DFT results

compound & symmetry & functional & remark & net spin moment [Bohr magnetons per atom] \\
\hline
Sn3Sb2Se6 & Pnma & r²SCAN & - & 0.0 \\
beta-divanadium nitride & - & r²SCAN & - & 0.0 \\
Ti₃OsGa₅ & P6̄2m & r²SCAN & - & 0.0 \\
Na₂SiTeO₆ & R3 & r²SCAN & - & 0.0 \\
LaAg2 & Imma & r²SCAN+rVV10 & - & 0.0 \\
Eu₂O₂(CO₃) & C2 & r²SCAN & the magnetic order is undecided & 1.5 \\
Ag₄BrCl₃ & Pm3̄m & r²SCAN+rVV10 & - & 0.0 \\
TmRhS3 & R-3 & r²SCAN & 4f moments left out & 0.0 \\
CsAcOs₄P₄ & P4/mmm & PBE & - & 0.0 \\
AgMg2InTe4 & P21/m & r²SCAN & - & 0.0 \\
Y2Zr3C4 & P-3m1 & r²SCAN & - & 0.0 \\
Rh₂Ir₂Pt & C2/m & r²SCAN & - & 0.0 \\
HgTiN₂ & P6₃/mmc & r²SCAN & - & 0.0 \\
UAl₂Si₂ & Cmmm & r²SCAN & - & 0.0 \\
clinopyroxene CaZnGe₂O₆ & C2/c & r²SCAN & - & 0.0 \\
cubic BAs & F-43m & HSE06+D3 & - & 0.0 \\
Ni₂SnTe₂ & P6₃/mmc & r²SCAN & - & 0.0 \\
UW₂Si₂C & P4/mmm & r²SCAN & the magnetic order is undecided & 0.4 \\
Ti₅Sn₃C₃ & P3m1 & r²SCAN & the magnetic order is undecided & 0.0 \\
Na2Ti3O7 & P21/m & r²SCAN & - & 0.0 \\
Rb₃YAs₂ & Ibam & r²SCAN+rVV10 & - & 0.0 \\
Li₂CeAs₂ & P3̄m1 & r²SCAN+rVV10 & - & 0.0 \\
PbGeS2 & P21 & r²SCAN+rVV10 & - & 0.0 \\
lead sulfite (PbSO₃) & P2₁/m & r²SCAN+rVV10 & - & 0.0 \\